Computed values

Se2S in C2, Sb_S center, substitution level 1/18 by HSE06+D3(BJ) => calculated largest gap near EF 0.998 eV, calculated E_gap (HOMO-LUMO) 0.000 eV